SiGe (F-43m) with P on 0.926% of the Si sites (2.2×10²⁰ cm⁻³), ordered alloy, periodic array of neutral dopants, at the undoped r2SCAN lattice, no spin-orbit coupling by LAK on r2SCAN geometries (remark: the same calculation in HSE06 missed its lab check) => theoretical band gap change of the undoped host at the same electron concentration in a jellium background -0.001 eV, electron optical effective mass (undoped host, same electron concentration, jellium background) 0.319 m₀, intraband plasma frequency of the pure host at equal electron doping with a homogeneous neutralizing background 0.968 eV
gaseous CrI3, name: chromium triiodide by PBE0-D3(BJ)//ωB97X-D3(BJ) (remark: not checked against measurements) => adiabatic IE with rearrangement upon ionization 8.89 eV, EA_adiab 3.91 eV
single gas-phase pair of neutral Tc and Cd atoms, most stable electronic state found within the spin-unrestricted approach by scalar-relativistic r2SCAN => N_α − N_β at R = 1.4 Å 1, N_α − N_β at R = 1.5 Å 1, N_α − N_β at R = 1.6 Å 3, N_α − N_β at R = 1.8 Å 3, N_α − N_β at R = 2 Å 3, N_α − N_β at R = 2.2 Å 5
sublimation 1/2 Al2(C5H10N)2H4(s) → AlC5H12N(g) (C5H10N has SMILES C1CC[N-]CC1), P21/c molecular crystal with 2 formula units in the primitive unit cell by r2SCAN-D4//rev-vdW-DF2 (remark: the same calculation in rev-vdW-DF2 missed its lab check on differences between like compounds) => static sublimation energy without vibrational contributions 172.0 kJ mol⁻¹, ΔH_sub(298 K) 165.6 kJ mol⁻¹
gallium zinc oxide (amorphous, 1 Ga per 1 Zn), O vacancy holding one H (charge 0; as H on metal; the missing O was bonded to 2 Ga and 1 Zn; nearest metals Ga at 1.9 Å, Ga at 1.9 Å, Zn at 2.0 Å, Ga at 3.6 Å and Ga at 3.6 Å) by HSE06 on r2SCAN geometries (remark: not checked against measurements; a learned potential made the glass; it may ionize in a larger cell; this form is never the stable one in HSE06) => root-mean-square width of the entire electron spin resonance spectrum arising from indium, gallium and hydrogen hyperfine interactions 146.9 mT, rms width of the whole ESR spectrum from In, Ga and H hyperfine coupling with the dominant nucleus omitted 22.2 mT, spin-density participation ratio normalised to a cell of about 160 atoms 0.025
α-cristobalite SiO2(101) with 4.9 single silanols per nm², reaction O-Hf(NEtMe)3* + NH3 → O-Hf(NH2)(NEtMe)2* + HNEtMe (co-reactant's ligand exchange; following O-H* + Hf(NEtMe)4 → O-Hf(NEtMe)3* + HNEtMe; the grafted Hf is bonded to one O and one OH of the surface), 1.63 nm² cell by ωB97M-V//r2SCAN+rVV10 (remark: not checked against measurements) => reactant adsorption energy (negative if bound) -0.72 eV, reaction energy from separated reactants to separated products, best site found -0.03 eV
CaCu5-type SrCu5 (P6/mmm), (10-10) top surface, current along [0001], single crystal with fully diffuse surfaces by r2SCAN + a Boltzmann size-effect model (remark: not checked against measurements; its bulk resistivity comes from a calculation that missed its lab check) => electrical resistivity at T = 295 K for a square cross-section interconnect line with 5 nm width 17.3 uOhm cm, electrical resistivity at T = 295 K for a square cross-section interconnect line with 10 nm width 11.9 uOhm cm, electrical resistivity at T = 295 K for a square cross-section interconnect line with 20 nm width 9.23 uOhm cm
amorphous InGaZnO4 quenched at 270 K/ps, Zn atom (bonded to 5 O at 1.94 to 2.46 Å), pristine, quenched model 2 by DFT-r2SCAN (remark: such values missed their lab check; a learned potential made the glass) => C_Q(⁶⁷Zn) -21.7 MHz, asymmetry parameter of the nuclear quadrupole interaction 0.79
formation of the AsBr⁺/Br⁻ ion pair in electron collisions with free AsBr2 molecules by ωB97M-V//ωB97X-D3(BJ) (remark: not checked against measurements) => thermochemical threshold E_th(0 K) 7.98 eV
[VO(H3SiO4)(OH)2]⁰(aq), tetrahedral, singlet, ligand bound by 1 O, protonated at O ×3; ligand, in any protonation state: silicate by ωB97M-V/SMD//B3LYP-D4 with no outer waters => HOMO energy level (E_HOMO) -11.484 eV, E_LUMO (possibly a diffuse state) -0.313 eV, continuum solvation energy -99.8 kJ mol⁻¹, net dipole moment 2.35 D
polar orthorhombic (Pca21) ZrO2 with Sr on 3.12% of the cation sites and compensating vacancies on 1.56% of the O sites, stress-free, one quasi-random Zr31SrO63 cell, single domain, axis 1 the long one and 3 along the polarization as counted from fluorite by DFT-r2SCAN (remark: not checked against measurements) => piezoelectric constant e33 -1.40 C/m², piezoelectric constant e31 -1.75 C/m², piezoelectric constant e32 -1.95 C/m², piezoelectric constant e15 -0.30 C/m², piezoelectric constant e24 0.65 C/m²
the reactant complex of the gas-phase silylation Ni(tmeda)Cl2 + Si2H6 → Ni(tmeda)(SiH3)Cl + SiH3Cl, triplet; tmeda: tetramethylethylenediamine by ωB97X-D3(BJ) (ωB97X-V for some structures) => entropy change from the isolated reactants at 298 K and 1 bar -153.7 J/(mol K)